- Zr8Ir5RhPd2 (Cm): DFT (PBEsol) mean distance d_avg of the 11 nearest atoms from the Pd site 2.888 Å
- Sc3CuPd (P2/m): r2SCAN meta-GGA mean distance d_avg of the 11 nearest atoms from the Pd site 2.897 Å